First-principles data

* triclinic HfSn$_3$S$_8$ (P1): HSE06@PBE calculated max. energy gap near E$_F$ 0.969 eV, calculated gap between the highest occupied and lowest unoccupied levels 0.969 eV
* orthorhombic Ta$_2$O$_5$ (Pbam), tungsten substituting for tantalum (W$_\text{Ta}$), 1 in 8: LDA (remark: doubtful) net spin magnetic moment per cell 0.105 μ_B, maximum atom-resolved spin moment 0.016 μ_B
* monoclinic Pt$_2$GeSi (P2$_1$/m): r2SCAN+rVV10 V/N 15.6 Å³/atom
* BiSb3Se2Te4 (P1), neutral Se vacancy (next to 1 Bi and 5 Sb), 30-atom cell: PBE+D3(BJ) average nearest-neighbor outward relaxation at the defect site -0.109 angstrom, largest atomic shift in the host crystal 0.344 angstrom
* (100)-oriented monoclinic PtCu$_5$ surface (C2/m), 12.9 Å film: PBEsol calculated bandgap energy 0.00 eV
* CoAl, (110) film, about 8 Å thick, with Pt for the outermost Al: PBEsol magnetic moment per atom 0.76 μB/atom
* (11$\bar{2}$0)-oriented trigonal SnGe$_2$Se$_3$ surface (P3m1), 6.0 Å film: HSE06 E$_{vac}$ − E$_{VBM}$ 4.75 eV
* (010)-oriented orthorhombic TiVO$_4$ surface (Cmmm), 9.8 Å film: AM05 DOS near E$_F$ (about ±0.2 eV) 0.360 states/eV per atom, spin polarisation of the electronic states near the Fermi level 98.53 %, maximum atom-resolved spin moment 1.316 μ_B
* (110)-oriented cubic LiRuGa$_2$ surface (Fm$\bar{3}$m), 4.3 Å film: PET-OMAD-S (machine-learned potential) surface formation energy 1.02 J m-2
* (001)-oriented monoclinic NbO$_2$ surface (C2/m), 18.9 Å film: PBE DOS near E$_F$ (about ±0.2 eV) 0.380 states/eV per atom
* CuPt-ordered InGaP$_2$ (R3m): PBEsol cell length a 3.998 angstrom, lattice constant c 19.68 angstrom
* NbW2MoSe8 (Pmm2), neutral Mo-on-Se antisite (next to 1 Nb and 2 W), 24-atom cell, from the pure elements: PET-MAD-S 1.6 (machine-learned potential) (remark: doubtful: it includes the strain energy of another functional's geometry) energy of formation 4.14 eV